Simulation summary

Crystal	Symmetry	Functional	ΔE$_{mix}$ vs. P$\bar{6}$m2 AlBNAs and P$\bar{6}$m2 AlBNSb [meV per atom]
Al2B2N2SbAs	Pmm2	PET-MAD-S 1.6+D3(BJ) (machine-learned potential)	-2.354